Simulation summary

TaVO5 in Pm / DFT (PBE) / minimum distance from Ta to its nearest neighbors: 1.907 Å / longest center-to-vertex distance in the Ta coordination polyhedron: 2.163 Å
monoclinic C4 Nb2 Ta1 Ti1 in P2/m, No. 10 / r2SCAN meta-GGA / minimum distance from Ta to its nearest neighbors: 2.210 Å / longest center-to-vertex distance in the Ta coordination polyhedron: 2.214 Å
monoclinic C2 Nb1 Ta1 in C2/m, No. 12 / r2SCAN meta-GGA / minimum distance from Ta to its nearest neighbors: 2.223 Å / longest center-to-vertex distance in the Ta coordination polyhedron: 2.235 Å
TaWSe4 in C2/m / PBE+D3(BJ) / minimum distance from Ta to its nearest neighbors: 2.571 Å / longest center-to-vertex distance in the Ta coordination polyhedron: 2.591 Å
monoclinic Cu1 Ta1 in C2/m, No. 12 / DFT (PBEsol) / minimum distance from Ta to its nearest neighbors: 2.509 Å / longest center-to-vertex distance in the Ta coordination polyhedron: 3.087 Å
monoclinic B8 Ta3 V3 in Cm, No. 8 / r2SCAN meta-GGA / minimum distance from Ta to its nearest neighbors: 2.321 Å / longest center-to-vertex distance in the Ta coordination polyhedron: 2.441 Å
monoclinic As2 Br2 Ga1 Ta1 in Pm, No. 6 / PBE+D3(BJ) / minimum distance from Ta to its nearest neighbors: 2.544 Å / longest center-to-vertex distance in the Ta coordination polyhedron: 2.949 Å
Ta6CAsN4 in Pm / DFT (PBE) / minimum distance from Ta to its nearest neighbors: 2.017 Å / longest center-to-vertex distance in the Ta coordination polyhedron: 2.491 Å
TaNb5Mo6Al4 in C2 / r2SCAN meta-GGA / minimum distance from Ta to its nearest neighbors: 2.552 Å / longest center-to-vertex distance in the Ta coordination polyhedron: 3.137 Å
monoclinic As1 Nb1 P1 Ta1 in Pc, No. 7 / DFT (PBE) / minimum distance from Ta to its nearest neighbors: 2.566 Å / longest center-to-vertex distance in the Ta coordination polyhedron: 2.611 Å
TaNbO5 in P2/m / DFT (PBEsol) / minimum distance from Ta to its nearest neighbors: 1.920 Å / longest center-to-vertex distance in the Ta coordination polyhedron: 2.071 Å
monoclinic Co8 Ir1 Ta2 Ti1 in Cm, No. 8 / DFT (PBE) / minimum distance from Ta to its nearest neighbors: 2.551 Å / longest center-to-vertex distance in the Ta coordination polyhedron: 2.656 Å
TaSbO5 in Pm / DFT (PBEsol) / minimum distance from Ta to its nearest neighbors: 1.864 Å / longest center-to-vertex distance in the Ta coordination polyhedron: 2.199 Å
monoclinic La1 O6 Pb2 Ta1 in C2/m, No. 12 / r2SCAN meta-GGA / minimum distance from Ta to its nearest neighbors: 1.972 Å / longest center-to-vertex distance in the Ta coordination polyhedron: 2.022 Å
monoclinic N3 Nb1 Ta2 in Cm, No. 8 / DFT (PBE) / minimum distance from Ta to its nearest neighbors: 2.227 Å / longest center-to-vertex distance in the Ta coordination polyhedron: 2.240 Å
monoclinic Mo6 Ta1 W1 in Pm, No. 6 / DFT (PBEsol) / minimum distance from Ta to its nearest neighbors: 2.732 Å / longest center-to-vertex distance in the Ta coordination polyhedron: 2.760 Å